At the HSE06-D3(BJ)//r2SCAN+rVV10 level, the reaction Si-H* + SiH3Me → Si-SiH2Me* + H2 (ligand exchange on a hydrogen-ended surface) on Si(100)-(2×1):H (one H per dimer atom) (slab area 1.18 nm² per cell) (remark: its k-points omit Γ, so the gap may be too wide) shows a computed thin-slab Eg including surface states prior to reaction of 2.12 eV, a pre-reaction HOMO level of the slab relative to E_vac of -5.50 eV, a slab ε_LUMO referenced to the vacuum level (before reaction) of -3.38 eV, a computed transition-state bandgap of the thin slab with surface states included of 2.11 eV, a computed thin-slab band gap including surface states after the reaction and removal of any gaseous product of 2.12 eV and a position of the slab's highest filled level on the vacuum scale following the reaction and release of any volatile product of -5.36 eV. At the r2SCAN+rVV10 level, the reaction O-Ti(OtBu)3* + H2O → O-Ti(OH)(OtBu)2* + tBuOH (co-reactant's ligand exchange; following O-H* + Ti(OtBu)4 → O-Ti(OtBu)3* + tBuOH; the grafted Ti is bonded to one O of the surface) on α-cristobalite SiO2(101) with 4.9 single silanols per nm² (1.63 nm² cell) shows a computed thin-slab Eg including surface states prior to reaction of 4.54 eV, a computed transition-state bandgap of the thin slab with surface states included of 4.00 eV and a computed thin-slab band gap including surface states after the reaction and removal of any gaseous product of 4.56 eV. According to HSE06-D3(BJ)//r2SCAN+rVV10, the reaction O-ZnCl* + H2O → O-Zn(OH)* + HCl (co-reactant's ligand exchange; following O-H* + ZnCl2 → O-ZnCl* + HCl; the grafted Zn is bonded to one O and one OH of the surface) on a-InGaZnO₄ slab with a surface OH concentration of 6.9 per nm² (slab area 1.16 nm² per cell) (remark: one patch of a glass that a learned potential made) has a computed thin-slab Eg including surface states prior to reaction of 2.95 eV, a pre-reaction HOMO level of the slab relative to E_vac of -7.12 eV, a slab ε_LUMO referenced to the vacuum level (before reaction) of -4.18 eV, a computed thin-slab band gap including surface states after the reaction and removal of any gaseous product of 2.97 eV, a position of the slab's highest filled level on the vacuum scale following the reaction and release of any volatile product of -6.68 eV and a lowest unoccupied orbital energy of the slab on the vacuum scale after the step, once any gaseous product has left of -3.71 eV. According to r2SCAN+rVV10, the reaction Ga-N-H* + AlCl3 → Ga-N-AlCl2* + HCl (next cycle's ligand exchange; following N-H* + GaMe3 → N-GaMe2* + CH4 and then N-GaMe2* + NH3 → N-GaMe(NH2)* + CH4 and then N-GaMe(NH2)* + NH3 → N-Ga(NH2)2* + CH4; the grafted Ga is bonded to one N and one NH2 of the surface) on β-phase Si₃N₄(0001) at coverages of 6.0 NH₂ nm⁻² and 6.0 NH nm⁻² (slab area 1.50 nm² per cell) (remark: other bonds change too) has a computed thin-slab band gap including surface states after the reaction and removal of any gaseous product of 3.48 eV. At the HSE06-D3(BJ)//r2SCAN+rVV10 level, the reaction Sb(CH3)3(g) → Sb(CH3)2* + CH3* (dissociative adsorption; Sb(CH3)2 goes to the As atom and CH3 to the Al atom) at two bonded surface atoms (bare Al and bare As) on AlAs(110) (clean surface) (slab area 1.36 nm² per cell) (remark: its k-points omit Γ, so the gap may be too wide) shows a computed thin-slab Eg including surface states prior to reaction of 2.20 eV, a pre-reaction HOMO level of the slab relative to E_vac of -6.00 eV, a slab ε_LUMO referenced to the vacuum level (before reaction) of -3.81 eV, a computed transition-state bandgap of the thin slab with surface states included of 1.74 eV and a computed thin-slab Eg including surface states in the adsorbed-product state of 2.23 eV. According to HSE06-D3(BJ)//r2SCAN+rVV10, the etch step (*C)3Si• + CHF3(g) → (*C)3SiF + CHF2(g) (the dangling bond taking F from CHF3) on 4H-SiC(0001), with one H on each top Si atom (0.98 nm² cell) (remark: on the hexagonally stacked one of this polytype's two terraces) has a computed Eg of the thin slab before reaction, surface states included of 2.21 eV, an E_HOMO (slab, before reaction, vs. vacuum) of -5.63 eV, a position of the slab's lowest empty level prior to reaction, with the vacuum level set to zero of -3.42 eV, a computed transition-state bandgap of the thin slab with surface states of 0.99 eV, a computed thin-slab band gap including surface states after the reaction step and removal of any gaseous product of 3.42 eV and a highest occupied eigenvalue of the reacted slab, referenced to the vacuum level, with no gas-phase products present of -6.71 eV. At the r2SCAN+rVV10 level, the etch step *OH + *OH → *O + H2O(g) (H2O forming from OH and a neighbouring OH; once the site has reacted with 2 HF) on bare monoclinic ZrO2(001) (1.07 nm² cell) (remark: the initial surface may have a lower form; the surface is metastable, as it has a lower form) shows a computed Eg of the thin slab before reaction, surface states included of 3.99 eV. At the HSE06-D3(BJ)//r2SCAN+rVV10 level, the etch step (*Ge)(*Si)(*SiH)GeF + HF(g) + H2O(g) → (*Ge)(*SiH)GeF2 + *SiH + H2O(g) (HF breaking the Ge-Si back bond, with H2O as the proton's relay) on (2×1)-reconstructed Si₀.₅Ge₀.₅(100) surface with each dimer atom terminated by one hydrogen atom (reacting Ge (pre-reaction bonds Ge–F 1.77, Ge–Si 2.40/2.47, Ge–Ge 2.44 Å), 2.40 Å bond broken, 1.22 nm² slab cell) (remark: its k-points omit Γ, so the gap may be too wide; one random arrangement of the alloy) shows a computed Eg of the thin slab before reaction, surface states included of 2.03 eV, an E_HOMO (slab, before reaction, vs. vacuum) of -5.60 eV, a position of the slab's lowest empty level prior to reaction, with the vacuum level set to zero of -3.57 eV, a computed transition-state bandgap of the thin slab with surface states of 1.90 eV, a computed thin-slab band gap including surface states after the reaction step and removal of any gaseous product of 2.16 eV and a highest occupied eigenvalue of the reacted slab, referenced to the vacuum level, with no gas-phase products present of -5.88 eV.